{"formula": "Ge2LaNbO6", "sg": "R3", "xc": "HSE06", "CBM effective mass [m₀]": 2.71}